DFT results

full-Heusler MnCo$_2$Si, (110) surface, 3.9-Å-thick slab
functional: MACE-MPA-0 (machine-learned potential)
surface energy: 1.82 J/m2

GaInNSb [P3m1], (11$\bar{2}$0) surface, 5.8-Å-thick slab
functional: PBEsol
surface energy: 0.41 J/m2

ZnCuNiTi [P4mm], (110) surface, 6.5-Å-thick slab
functional: PET-OMat-S (machine-learned potential)
surface energy: 1.46 J/m2

Sn$_4$Ni$_3$ [C2/m], (110) surface, 11.4-Å-thick slab
functional: MACE-MPA-0 (machine-learned potential)
surface energy: 1.00 J/m2

FeCo [Cmmm], (010) surface, 4.0-Å-thick slab
functional: PET-OMat-S (machine-learned potential)
surface energy: 2.28 J/m2

rock salt magnesium monoxide, (110) surface, 11.9-Å-thick slab
functional: PBE+D3
remark: doubtful: it includes the strain energy of another functional's geometry
surface energy: 2.78 J/m2
expt.: MgO (Fm-3m): mean surface energy 1 J/m² (298 K)

ordered PbS$_{0.5}$Se$_{0.5}$ [R3m], (11$\bar{2}$0) surface, 8.4-Å-thick slab
functional: PET-MAD-S 1.6 (machine-learned potential)
surface energy: 0.27 J/m2

GaAgAuCo [P4mm], (110) surface, 6.1-Å-thick slab
functional: PET-OMat-S (machine-learned potential)
surface energy: 0.93 J/m2